r²SCAN run on Rb4ZnHgCl8 (#6) finished: mean distance between the Rb site and its first-shell neighbors = 3.542 Å